DFT results

r2SCAN+rVV10 run on Ca-doped m-Hf0.5Zr0.5O2 (P21/c), 3.12 cat% Ca, with 1.56% compensating O vacancies, epitaxially strained to the (111) plane of the polar phase at 0% biaxial strain, in its own lowest-energy orientation, single Zr16Hf15CaO63 SQS (remark: the monoclinic phase is strongly distorted) finished: average Bader charge of Ca = 1.59 e, average Bader charge of Hf = 2.73 e, average Bader charge of Zr = 2.69 e, average Bader charge of O = -1.36 e